magnesium nickel oxide MgNi4O8 (R-3m); r²SCAN+U; energy above the ground-state hull 55 meV atom⁻¹; calculated density 4.76 g cm⁻³
chalcopyrite silver indium sulfide, N-on-S substitution; r²SCAN with HSE06 band edges; ZPL energy for hole capture by the -1 charge state 0.75 eV; Franck-Condon shift d_FC for capture of a hole by a center of charge -1 0.16 eV; emission maximum assuming radiative hole capture by a center of charge -1 0.59 eV; emission linewidth at room temperature for hole capture by the -1 charge state 0.21 eV
alpha-tungsten carbide, dilute Zr-on-W substitution; r²SCAN (remark: with a chemical potential of -0.35 eV for the replaced atom); enthalpy of solution from the pure element 0.72 eV
SRO (SrRuO3) (Cm), (100) surface, 2 O termination above Ru, from the bulk band edges; HSE; CBM depth below vacuum 4.36 eV
yttrium gallium sulfide YGaS3 (Ama2), Mg-on-Y substitution; r²SCAN+rVV10 with HSE06 band edges; no. of unpaired electrons for defect charge +1 0.00; no. of unpaired electrons for defect charge 0 1; no. of unpaired electrons for defect charge -1 0.00
CrB-type strontium monosilicide, (110) surface, Sr termination above Si; r²SCAN; scalar surface stress ½ Tr f (positive if tensile) 1.1 N/m
YAlSi (Cmcm), (001) surface, ending in Al over YSi; r²SCAN; electron work function 4.32 eV
neodymium bismuth nitride Nd2BiN (P4/nmm), (001) surface, Nd termination above Bi; r²SCAN+rVV10; scalar surface stress ½ Tr f (positive if tensile) 0.6 N/m
GdAuSn (P63mc), (10-10) surface, ending in half a plane of Gd over AuSn; r²SCAN; shift of the outer Gd atoms toward the vacuum, relative to the slab midplane -0.51 Å
quartz-type gallium phosphate, (01-12) surface, O termination above O; r²SCAN; bulk CBM minus lowest unoccupied surface-state energy 0.35 eV; scalar surface stress ½ Tr f (positive if tensile) 0.0 N/m
In2O3, Mn migration by the interstitial mechanism, bixbyite, charge +2, unpaired electrons: 5; HSE (remark: this method missed its lab check); energy barrier for migration in three dimensions 0.78 eV
TeSO4 (Ima2), O-site vacancy, 8c position, (x, y, z) = (0.07, 0.64, 0.5); r²SCAN with HSE06 band edges (remark: By its imaginary polar vibration the perfect crystal would distort at 0 K, and these numbers are for the undistorted form); ZPL of the conduction-band-to-defect transition (initial charge state +1) 2.45 eV; relaxation energy for electron capture in charge state +1 1.35 eV; mean phonon energy E_ph for capture of an electron by the +1 charge state 54 meV; classical ΔE_b for nonradiative electron capture at charge +1 0.22 eV; luminescence peak if a centre of charge +1 captures an electron radiatively 1.10 eV; photoluminescence linewidth at room temperature for recombination of a conduction-band electron with the defect in charge state +1 0.72 eV
palladium boride Pd5B2 (C2/c), (110) surface, 2 Pd termination above PdB; r²SCAN; electron work function 4.46 eV
HfO2 (Pca21), Ti on Hf's site next to interstitial H; r²SCAN; metastable acceptor ionization energy (0/-) 3.53 eV; metastable (-/2-) defect level above the top of the valence band 3.46 eV; metastable (3-/4-) defect level above the top of the valence band 5.08 eV; metastable (4-/5-) defect level above the top of the valence band 5.07 eV
Mo2SeS3 (P3m1), Ni on Mo's site, site 1b at 1/3 2/3 0.49, in the growth that favours it most; r²SCAN+rVV10 with HSE06 band edges; formation energy (E_F = E_g/2) 2.84 eV
rutile germania (P42/mnm), vacancy–Ga defect pair (V_{O}–Ga_{Ge}); HSE; metastable (+/0) defect level above the top of the valence band 3.18 eV; metastable donor ionization energy (+/0) 0.56 eV; metastable acceptor ionization energy (0/-) 2.81 eV; metastable (0/-) defect level below the bottom of the conduction band 0.93 eV